Rb2PbU3O12 [R-3m] / r2SCAN / effective mass of conduction electrons within the a–b plane: 6.0 m₀ / me* along c: 5.8 m₀
C7H9CuMo3N5O10 [P2_1/m] / r2SCAN+rVV10 / conduction-band effective mass along b: 8.2 m₀ / effective mass of electrons along the crystallographic a axis: 8.5 m₀
h-MgO [P63/mmc] / r2SCAN / effective mass of conduction electrons within the a–b plane: 0.37 m₀ / me* along c: 0.42 m₀
BaSr2F6 [I4/mmm] / r2SCAN / effective mass of conduction electrons within the a–b plane: 0.56 m₀ / me* along c: 0.76 m₀